formula; system; theory; remark; Hf-177 isotropic HFCC [MHz]; ¹⁷⁷Hf anisotropic hyperfine parameter b (A∥ = a + 2b) [MHz]
monoclinic HfO₂; palladium atom occupying a hafnium lattice site, charge +2, spin 1, about C1 symmetry, nucleus: Hf with 7 O at 2.02 to 2.28 Å, 4.11 Å from the atom with the most spin; HSE06; "hardly checked against measurements for such a metal; the isotropic part lacks core polarization"; -9.47; -0.31